Calculated properties

When a single Ru adatom on Ta(110) with Bi in a quarter of its top layer is calculated with GGA-PBEsol (remark: the same calculation in r2SCAN+rVV10 missed its lab check on metal adatoms; the adatom is metastable, as it's lower once it enters or rearranges the surface; probably depends on the cell's size; the added element's arrangement is assumed), the adsorption energy from the free atom (negative if bound) is -7.153 eV.
We ran GGA-PBEsol on a single molybdenum adatom on molybdenum (110) with nickel on a quarter of the top-layer lattice sites (remark: the same calculation in r2SCAN+rVV10 missed its lab check on metal adatoms; the added element's arrangement is assumed) and found that its adsorption energy from the free atom (negative if bound) is -6.093 eV.
When a lone Cu adatom on Cu(111) capped with one pseudomorphic Ni monolayer is calculated with GGA-PBEsol (remark: the same calculation in r2SCAN+rVV10 missed its lab check on metal adatoms; the added element's arrangement is assumed), the adsorption energy from the free atom (negative if bound) is -3.402 eV.
We ran GGA-PBEsol on a single Mo adatom on the Ru(0001) surface whose outermost layer is one-quarter Ga (remark: the same calculation in r2SCAN+rVV10 missed its lab check on metal adatoms; the added element's arrangement is assumed) and found that its adsorption energy from the free atom (negative if bound) is -5.932 eV.
When a single Ir adatom on W(100) is calculated with r2SCAN+rVV10 (remark: this method missed its lab check on metal adatoms; the program warned about an electronic state; the slab's magnetism may be an artefact), the adsorption energy from the free atom (negative if bound) is -8.213 eV.